At the HSE06 level, BaCuZn3 in I4mm, no. 107 shows a calculated band-gap energy of 0.00 eV.

According to r2SCAN+D3(BJ), O6SrV2 in C2/m, no. 12 has a static εr of 22.7.